First-principles data

We ran MVS on monoclinic Ag3Br3Cs2I2 in #12 and found that its calculated band gap is 3.39 eV.

When tetragonal CGeSn in #109 is calculated with HSE12, the density of states N(E) averaged over approximately EF ± 0.2 eV is 0.177 states/eV per atom.

When tetragonal MnSiSr in #129 is calculated with PBEsol, the atomic volume is 23.2 A^3/atom.

When tetragonal dizirconium silicide in #140 (+1.5% [001] uniaxial strain) is calculated with HSE12s, the density of states N(E) averaged over approximately EF ± 0.2 eV is 0.332 states/eV per atom.

When K5HF4 in R-3m is calculated with r²SCAN, the calculated smallest valence-to-conduction band gap at the same k-point is 4.952 eV.

We ran r²SCAN on trigonal IrO6PdSr in #149 (remark: doubtful) and found that its heat of formation is -1.28 eV atom⁻¹.

We ran AM05 on tetragonal Au4Ge in #87 and found that its calculated band gap is 0.00 eV.

We ran PBEsol+DMFT on Mg2Sc2Co in I4/mmm (at 8 GPa) and found that its largest paramagnetic-state d-shell local moment at long times is 0.325 Bohr magnetons, its max. d-shell μ_inst is 1.430 Bohr magnetons and its QP mass enhancement is 1.330.

We ran PET-OMat-S (machine-learned potential) on orthorhombic Ni2YZn in #51 and found that its B0 is 93 GPa.

We ran SG4 on trigonal Al3Cu4Ni2Pt in #156 (at 4 gigapascals) and found that its density of states N(E) averaged over approximately EF ± 0.2 eV is 0.399 states/eV per atom.

We ran HSE06@PBE on KAuCl4 in P21/c and found that its calculated band gap is 2.75 eV.

We ran r²SCAN on monoclinic Al3As2BP2 in #6 (remark: doubtful) and found that its hole effective mass mh* harmonically averaged over directions is 0.430 m_e.